First-principles data

## Ag₂Te₄IBr [C2]
an optimally tuned hybrid (PBE-based) results
tuned short-range exact-exchange admixture: 38.1 %
quadratic spread of the Wannier function used to tune the functional: 2.48 Å²

## Li₂SrCa₂O₄ [R3̄m]
an optimally tuned hybrid (PBE-based) results
tuned short-range exact-exchange admixture: 27.3 %
quadratic spread of the Wannier function used to tune the functional: 1.26 Å²

## Cd₂SnS₄ [Imma]
an optimally tuned hybrid (PBE-based) results
tuned short-range exact-exchange admixture: 25.7 %
quadratic spread of the Wannier function used to tune the functional: 2.13 Å²

## chalcopyrite CuBSe₂ [I4̄2d]
an optimally tuned hybrid (PBE-based) results
tuned short-range exact-exchange admixture: 26.1 %
quadratic spread of the Wannier function used to tune the functional: 3.69 Å²

## Ba2PbTiO6 [Fm-3m]
an optimally tuned hybrid (PBE-based) results
tuned short-range exact-exchange admixture: 20.5 %
quadratic spread of the Wannier function used to tune the functional: 1.39 Å²

## scheelite-type lead(II) tungstate
an optimally tuned hybrid (PBE-based) results
tuned short-range exact-exchange admixture: 22.6 %
quadratic spread of the Wannier function used to tune the functional: 1.17 Å²

## Ca₂CuO₂Cl [R3̄m]
an optimally tuned hybrid (PBE-based) results
tuned short-range exact-exchange admixture: 27.5 %
quadratic spread of the Wannier function used to tune the functional: 1.30 Å²

## Ba₇O₂H₇Cl₃ [R3m]
an optimally tuned hybrid (PBE-based) results
tuned short-range exact-exchange admixture: 37.6 %
quadratic spread of the Wannier function used to tune the functional: 2.32 Å²